Simulation summary

HfTiW2O8 (space group P1) was studied in SCAN (remark: doubtful: it includes the strain energy of another functional's geometry), where its HfWO<sub>4</sub>–TiWO<sub>4</sub> mixing energy (Pc endmembers as reference) equals 3.129 meV per atom.